DFT results

compound  symmetry  case  theory  result
SnGe3O8  P2/m  Zr substituting for Sn, 1 in 4  DFT-r2SCAN  unit-cell parameter a 4.496 Å; b-axis length 2.959 Å; lattice parameter c 9.045 Å; average of the 6 shortest interatomic distances from the doping site 2.060 Å; change in average atomic volume 0.523 %
Ca₂RuZn₃  R3̄m, #166  Eu atom occupying a Ca lattice site, 1/8 substitution  DFT-PBEsol  unit-cell parameter a 5.397 Å; lattice parameter c 12.98 Å; average of the 16 shortest interatomic distances from the doping site 3.186 Å; change in average atomic volume 0.206 %
manganese(II) nitride  P4/mmm, #123  -  DFT-r2SCAN  unit-cell parameter a 2.962 Å; lattice parameter c 12.06 Å
Y2I3  C2/m  Zr substituting for Y (9-fold site), 1 in 12  r²SCAN+D3(BJ)  unit-cell parameter a 18.71 Å; b-axis length 4.044 Å; lattice parameter c 10.91 Å; average of the 9 shortest interatomic distances from the doping site 3.320 Å; change in average atomic volume -0.818 %
InO₆ScZn₃  R3m, #160  -  DFT-r2SCAN  unit-cell parameter a 3.355 Å; lattice parameter c 41.88 Å
CoNi₆Pt  P6̄m2, #187  -  DFT-PBEsol  unit-cell parameter a 5.010 Å; lattice parameter c 4.086 Å
Hf₄S₃Se₃Te₂  Cm, #8  P atom occupying a Se lattice site (site 2 of 3), 1/6 substitution  r²SCAN+D3(BJ)  unit-cell parameter a 26.13 Å; b-axis length 3.717 Å; lattice parameter c 6.485 Å; average of the 3 shortest interatomic distances from the doping site 2.507 Å; change in average atomic volume -0.871 %
AuO₂PoRb₅  P4/mmm, #123  -  DFT-r2SCAN  unit-cell parameter a 5.708 Å; lattice parameter c 9.549 Å